Calculated properties

Task: estimate the r2SCAN+rVV10 result for NaTaO₃ in its perovskite form ((001) film at +3% biaxial strain, space group Cc, pseudocubic axes a ≤ b) (remark: not checked against measurements).
Answer: mean Ta polar displacement along the a axis 0.101 angstrom, average polar shift of Ta in the b direction 0.101 angstrom and mean Ta polar displacement ⟨u_c⟩ 0.007 angstrom